Computed values

| Formula | Symmetry | Case | Functional | Bulk modulus [GPa] |
|---|---|---|---|---|
| LaAu2Ge2 | I4/mmm | no spin | r2SCAN meta-GGA | 100 |
| KTa(BO3)2 | R-3m | - | r2SCAN meta-GGA | 74 |
| PbMgGe2O6 | R-3 | - | r2SCAN+rVV10 | 65 |
| K$_2$NiP$_2$ | Cmcm | - | r2SCAN meta-GGA | 27 |
| K2BiF5 | Pnma | - | r2SCAN+rVV10 | 40 |
| Ni$_5$Be$_3$ | P4/mmm | - | r2SCAN meta-GGA | 204 |
| Ca$_2$MnCo$_3$Si$_4$ | C222 | - | r2SCAN meta-GGA | 110 |
| Hf3V3Ga2B | P-62m | - | r2SCAN meta-GGA | 155 |
| Mg$_2$BN$_2$Cl | Imm2 | - | r2SCAN meta-GGA | 82 |
| Ag$_3$AsS$_4$ | Pmn2$_1$ | - | r2SCAN+rVV10 | 49 |
| HfNi$_4$Ir | F-43m | - | r2SCAN meta-GGA | 235 |
| Sc$_2$Zr$_2$As$_3$S | P4/mmm | - | r2SCAN meta-GGA | 111 |
| cubic MoTiBa2O6 | Fm-3m | - | r2SCAN meta-GGA | 183 |
| BaMg$_2$Si$_2$ | I4/mmm | - | r2SCAN meta-GGA | 53 |
| TiAsS | Immm | - | r2SCAN+rVV10 | 113 |
| Tl2CuAuTe2 | Pmn21 | - | r2SCAN+rVV10 | 51 |
| LaAuAl$_3$ | I4mm | - | r2SCAN meta-GGA | 92 |
| Rb$_2$NaGaP$_2$ | Ibam | - | r2SCAN+rVV10 | 27 |
| AcBeSi | P6$_3$/mmc | - | r2SCAN meta-GGA | 75 |
| spinel CdIn$_2$O$_4$ | Fd-3m | - | r2SCAN+rVV10 | 152 |
| Rh$_4$Pt$_4$In$_2$P | P4/mmm | - | r2SCAN meta-GGA | 221 |
| Mg2Ge3O6(OH)4 | P1 | - | r2SCAN meta-GGA | 148 |
| LuZnSi | I-4m2 | - | r2SCAN meta-GGA | 98 |
| Cu$_2$B$_2$O$_5$ | P-1 | - | r2SCAN meta-GGA | 93 |
| WCr$_6$Pt | Pm-3 | - | r2SCAN meta-GGA | 126 |
| AgSc$_3$Ru$_2$Te$_3$ | Imm2 | - | r2SCAN meta-GGA | 102 |
| Nb$_3$N$_2$ | R-3c | - | r2SCAN meta-GGA | 288 |
| Sr$_2$ZnO$_2$I$_2$ | P-3m1 | - | r2SCAN+rVV10 | 23 |
| NdCuS2 | P21/c | - | r2SCAN meta-GGA | 81 |
| V$_3$Re$_5$B$_4$ | Pm | - | r2SCAN meta-GGA | 345 |
| ZrReSi | P-62m | - | r2SCAN meta-GGA | 221 |
| LiPdBe | P4mm | - | r2SCAN meta-GGA | 50 |